* LaPd (P63/mmc): rev-vdW-DF2 formation energy -0.73 eV atom⁻¹ [observed: LaPd (Cmcm): formation enthalpy -150 kJ/mol (298 K, high temperature calorimetry)]
* CaGeBr₆ (Fm3̄m, #225): PET-MAD-S 1.6 (machine-learned potential) formation energy -1.08 eV atom⁻¹
* YPt₂Ni (P4/mmm, #123): r²SCAN formation energy -0.83 eV atom⁻¹
* TiMoNiAl5 (Pmm2): PET-OMat-S (machine-learned potential) formation energy -0.36 eV atom⁻¹
* OsNi₄ (Immm, #71): PET-OMat-S (machine-learned potential) formation energy 0.07 eV atom⁻¹
* Co₂MgSi (Fm3̄m, #225): LDA formation energy -0.41 eV atom⁻¹
* C₁₂H₁₄N₂O₂Te₄ (P2₁/c, #14): r2SCAN+D3(BJ) formation energy -0.07 eV atom⁻¹
* Au3Sn (Pmmn): PBEsol formation energy -0.08 eV atom⁻¹